Simulation summary

Compound; Symmetry; Theory; Bulk modulus K [GPa]
Bi2Sb2S2Te3Se; Cm; rVV10; 35
MgTaAu₂; P4/mmm, tetragonal; DFT-PBEsol; 137
Zr₃Cu₃SiGe₂; P6̄2m, hexagonal; PET-OMat-S (machine-learned potential); 127
TlGaAl₃As₅; Imm2, orthorhombic; DFT-PBEsol; 66
Ni2Sn; Fd-3m; DFT-PBEsol; 154
Ba₄Te₃O; Pm3̄m, cubic; DFT-PBEsol; 35
K2TiNbO6; Fm-3m; DFT-PBEsol; 172
Ta₃NbV₆Al₂; R3m, rhombohedral; PET-OMat-S (machine-learned potential); 171
Rh₃Al₅; P4mm, tetragonal; DFT-PBEsol; 128
Zr₂In; I4/mmm, tetragonal; hybrid DFT (HSE06); 97
RbYSeTe; R3m; DFT-PBEsol; 34
Co₃Rh; Pm3̄m, cubic; DFT-PBEsol; 226
InGa3Al2Sb6; P3m1; PET-OMat-S (machine-learned potential); 42
ordered AlP₀.₂Sb₀.₈; I4̄, tetragonal; DFT-PBEsol; 59
wolframite-type scandium niobate; -; PET-OMAD-S (machine-learned potential); 166
AgIn2AsTe2; I-4m2; DFT-PBEsol; 48
La₂AsTe; P4/mmm, tetragonal; hybrid DFT (HSE06); 66
Fe3Si4; I4/mmm; PET-OMat-S (machine-learned potential); 182
BaMgAsH; P4/nmm, tetragonal; hybrid DFT (HSE06); 38
SrInAlTe₄; P4/nbm, tetragonal; PET-MAD-S 1.6 (machine-learned potential); 25
Sr₂MoWO₈; I4̄, tetragonal; PET-OMat-S (machine-learned potential); 63
Rb4ClBr3; Pm-3m; DFT-PBEsol; 14
Li₂CaGeSe₂S₂; Fmm2, orthorhombic; DFT-PBEsol; 36
osmium tetraphosphide (OsP₄); C222₁, orthorhombic; SevenNet-0 (machine-learned potential); 158